Simulation summary

LaPd2Al4Si in P4/nmm, Au substituting for Pd (5-fold site), 1 in 8 / r2SCAN+D3(BJ)-ATM / electronic density of states near the Fermi level (within about 0.4 eV): 0.321 states/eV per atom
tetragonal Ga₂PtZr₂ in P4/mbm / HISS / electronic density of states near the Fermi level (within about 0.4 eV): 0.247 states/eV per atom
rhombohedral ordered Ge₃.₅Si₂.₅C in R3m, neutral Si-site vacancy (next to 4 Ge), 42-atom cell / GGA-PBEsol / electronic density of states near the Fermi level (within about 0.4 eV): 0.177 states/eV per atom
tetragonal BiO₂Y₂ in I4/mmm, Mg replacing Y, 1 in 10 / HSE / electronic density of states near the Fermi level (within about 0.4 eV): 0.117 states/eV per atom
trigonal Ge₁₂SbSc₁₉ in P312 / HSE12 / electronic density of states near the Fermi level (within about 0.4 eV): 0.379 states/eV per atom
TaCoAl in P-62m / GGA-PBEsol / electronic density of states near the Fermi level (within about 0.4 eV): 0.644 states/eV per atom
Nb5W4 in I4/mmm, Hf substituting for Nb (8-fold site), 1 in 15 / GGA-PBEsol / electronic density of states near the Fermi level (within about 0.4 eV): 0.814 states/eV per atom
ScMnS2 in P4/mmm / LDA / electronic density of states near the Fermi level (within about 0.4 eV): 0.600 states/eV per atom / spin polarisation of the electronic states near the Fermi level: -42.79 % / highest spin magnetic moment among all atomic sites: 3.421 Bohr magnetons / excess enthalpy over a mechanical mixture of Fm3̄m ScS and Fm3̄m MnS: -7.684 meV per atom
tetragonal AsCrPt₅ in P4/mmm, Au replacing Pt (12-fold site), 1 in 20 / r²SCAN / electronic density of states near the Fermi level (within about 0.4 eV): 0.631 states/eV per atom / spin polarisation of the electronic states near the Fermi level: 64.53 % / M_tot per cell: 14.08 Bohr magnetons / highest spin magnetic moment among all atomic sites: 3.383 Bohr magnetons
hexagonal CNi₃ in P6₃22, Cu replacing Ni, 1 in 18 / HSE / electronic density of states near the Fermi level (within about 0.4 eV): 0.375 states/eV per atom
monoclinic In₅Se₆ in C2/m / TM / electronic density of states near the Fermi level (within about 0.4 eV): 0.238 states/eV per atom
cubic Cr₄IrMo in F4̄3m / HLE17 / electronic density of states near the Fermi level (within about 0.4 eV): 1.179 states/eV per atom